rhombohedral caesium hexachloroniobate(V) [R$\bar{3}$m], substitutional Sn on the Nb site, 1/4 substitution by DFT (PBEsol) -> net spin moment of the cell 0.999 μB, largest spin moment on one atom 0.099 μB